Mg2Zn4S5Se (P3m1) | DFT (PBEsol) | Debye characteristic temperature from elastic data 323.8 K